Within hybrid DFT (HSE06), CaAuAgGe2 [I-4m2] is found to have a ΔEf of -0.4 eV/atom.

orthorhombic HfTi2Os3Al6 [Imm2, orthorhombic] was studied in DFT (PBEsol), where its ΔEf equals -0.5 eV/atom.

SrVNO2 [Ima2] was studied in hybrid DFT (HSE06), where its ΔEf equals -2.2 eV/atom.

tetragonal ScHfZnCd [P4mm, tetragonal] was studied in MS0, where its ΔEf equals -0.3 eV/atom.

Within PET-MAD-S 1.6 (machine-learned potential), trigonal ordered Ga0.5Al0.5P0.25As0.75 [P3m1, trigonal] is found to have a ΔEf of -0.5 eV/atom.

Within DFT (r2SCAN), tetragonal LaMg4Ge3 [P4/mmm, tetragonal] is found to have a ΔEf of -0.5 eV/atom.

Within OFR2, rhombohedral ordered In0.6Ga0.2Al0.2P [R3m, rhombohedral] (remark: doubtful: it includes the strain energy of another functional's geometry) is found to have a ΔEf of -0.4 eV/atom.

Within optB88-vdW, orthorhombic BaO3 [Aea2, orthorhombic] is found to have a ΔEf of -1.8 eV/atom.